Computed values

r2SCAN predicts that HgIn4Te3 (C2/m, no. 12) has an average volume per atom of 35.8 A^3/atom.
r²SCAN+rVV10 gives CsF7Sb2 (C2/c, no. 15) (remark: with a line 96% as strong at 308 cm⁻¹) a wavenumber of the most intense Raman band in the 120–400 cm⁻¹ region of 127 cm^-1.
Boltzmann equation in PBEsol predicts that Cu2GaInTe4 (I-4, no. 82) (temperature: 300) has a directionally averaged lattice thermal conductivity κl at 300 K from the phonon BTE with PBEsol force constants of 8.53 W/m·K, a smallest principal value of the PBEsol BTE lattice thermal conductivity tensor at 300 K of 8.15 W/m·K, a ratio of κph in the most conductive direction to that in the least conductive (300 K, Boltzmann equation, PBEsol) of 1.07, a mean relative phonon linewidth at 300 K (BTE, PBEsol) of 1.22 % and a coherence fraction κC/κL at 300 K (PBEsol, BTE) of 1.01 %.
r²SCAN+rVV10 gives CdGeK2Te4 (I-42m, no. 121) a density ρ of 4.91 g/cm³, an energy relative to competing phases of -29 meV atom⁻¹ and a cohesion energy of 2.88 eV atom⁻¹.
r²SCAN+rVV10 predicts that the (001) Bi2In5Te surface (I4/mcm, no. 140) has a work function of 4.43 eV.
r²SCAN, without spin-orbit coupling, at 300 K predicts that scheelite-type zirconium germanate has an electron effective mass for density of states calculations of 3.87 m_e and a hole density-of-states effective mass of 9.19 m_e.
HSE06 gives spinel CdSc2Se4 a computed smallest direct gap of 1.37 eV and a bandgap calculated with spin–orbit coupling (SOC) of 1.22 eV.
r2SCAN gives P3Re (Pnma, no. 62) a compression modulus of 182 GPa.
r²SCAN+rVV10 gives AgCdSb (F-43m) a compression modulus of 72 GPa.
G0W0@r²SCAN, with spin-orbit coupling where it matters, averaged at 300 K, over all directions predicts that Ag2O4SiZn (Pc, no. 7) has an average electron effective mass me* from G0W0 of 0.349 m_e.
r2SCAN predicts that LiMn2Al8 (P21/c) has an average volume per atom of 15.7 A^3/atom.
r2SCAN predicts that the (112) ZrAl3-type MnPd3 surface has a surface energy γ of 1.68 J m-2.
r2SCAN predicts that Mg5SnY6 (Cmmm, no. 65) has a rigidity modulus of 29 GPa and an elastic modulus of 73 GPa.
r²SCAN's bands fitted to HSE06's (with spin-orbit coupling) gives AsCuGa2S2 (I-4m2, no. 119) an input bandgap (HSE06+SOC) of 1.14 eV.
anisotropic Eliashberg theory in r²SCAN gives CaMgAl4 (F-43m) an anisotropic Eliashberg Tc (r2SCAN) of 1.9 K.
r2SCAN predicts that Pt2YZn4 (I4/mmm, no. 139) has a majority-minus-minority spin polarisation of the current of 0.00 %, a smallest principal plasma frequency of 4.19 eV, a highest Drude plasma frequency along any direction of 5.12 eV, a ρ0λ of 15.9 10⁻¹⁶ Ω m², a product of bulk resistivity and mean free path along the most favourable axis of 14.5 10⁻¹⁶ Ω m² and a resistivity × electron MFP, worst axis of 19.6 10⁻¹⁶ Ω m².